{"compound": "SiOCH model surface of methylated a-SiO2 (2.8 Si-CH3/nm², 1.4 OH/nm²)", "system": "hexanethiol adsorbed, in-plane cell area 1.45 nm², pressure of the gas 10 Pa", "method": "transition-state theory on rev-vdW-DF2//r2SCAN+rVV10", "remark": "not checked against measurements; one patch of a glass that a learned potential made; the slab may have a lower form", "log10(equilibrium coverage) of the molecularly adsorbed species at 250 °C, as a fraction of sites and with reactions neglected": -6.6}
{"compound": "clean (0001) surface of ruthenium", "system": "HfCl4 adsorbed on a full inhibitor layer of HCOOH (bound by HCOOH → CHO2* + ½ H2; 7.6 per nm²), less one molecule per cell,, in-plane cell area 1.57 nm², pressure of the gas 10 Pa", "method": "transition-state theory on r2SCAN+rVV10", "remark": "not checked against measurements; the inhibitors move aside, over an unknown barrier; with estimated vibrations", "log10(equilibrium coverage) of the molecularly adsorbed species at 250 °C, as a fraction of sites and with reactions neglected": 0.0}
{"compound": "clean (110) surface of tungsten", "system": "tetrakis(dimethylamido)hafnium adsorbed, in-plane cell area 1.13 nm², pressure of the gas 10 Pa", "method": "transition-state theory on r2SCAN+rVV10", "log10(equilibrium coverage) of the molecularly adsorbed species at 250 °C, as a fraction of sites and with reactions neglected": 0.0}
{"compound": "amorphous Si3N4 with 4.3 NH2 and 4.3 NH per nm², carrying the product of N-H* + Mo(NMe2)4 → N-Mo(NMe2)3* + HNMe2", "system": "H2 adsorbed, in-plane cell area 1.16 nm², pressure of the gas 10 Pa", "method": "transition-state theory on HSE06-D3(BJ)//r2SCAN+rVV10", "remark": "not checked against measurements; one patch of a glass that a learned potential made; the reference surface relaxed to a lower form; the slab has a lower form", "log10(equilibrium coverage) of the molecularly adsorbed species at 250 °C, as a fraction of sites and with reactions neglected": -12.6}